r2SCAN+rVV10 gives Cs₄AuI₂Br in P2/m a V/N of 51 Å³ per atom.

DFT (r2SCAN) predicts that MoNiRhPt in I-4m2 has a V/N of 14 Å³ per atom.